First-principles data

the reaction N2H4* → 2 NH2* on Ru(0001) precovered with 2.9 tmm per nm², 1.02 nm² cell, tmm: trimethylenemethane | harmonic transition-state theory on RPBE//rev-vdW-DF2 (remark: any barrier to entering the layer is left out) | log10 of the reaction probability per collision from the gas (300 °C, if the layer doesn't block it): -15.4